Calculated properties

Sn2FeH6 in Fm-3m by MACE-MPA-0 (machine-learned potential) (remark: without LO-TO splitting) → top zone-centre optical mode 1537 1/cm